Simulation summary

Pt3CuAg2 (space group P-3m1), (10-11) surface, ending in half a plane of Cu over Pt by r2SCAN => vertical relaxation of surface copper (negative towards the centre of the slab) -0.55 Å
Hf3SiO8 (space group I-42m), interstitial Hf, in the growth that favours it most by r2SCAN with HSE06 band edges (remark: further charges may be stable) => charge-state +4 formation energy (EF at the VB maximum) -10.30 eV, charge-state +3 formation energy (EF at the VB maximum) -5.96 eV, charge-state +2 formation energy (EF at the VB maximum) -2.55 eV, charge-state +1 formation energy (EF at the VB maximum) 2.50 eV, charge-state 0 formation energy (EF at the VB maximum) 7.67 eV
beta-gallia (space group No. 12), (F_O + Hᵢ) complex by HSE06 => (2+/0) thermodynamic transition level above the valence band edge 3.84 eV, (2+/0) thermodynamic transition level below the conduction band edge 0.34 eV
orthorhombic V₃GaN (010) (space group No. 63), terminated by Ga over 2 V by r2SCAN => local magnetic moment of the topmost V atoms 0.53 μB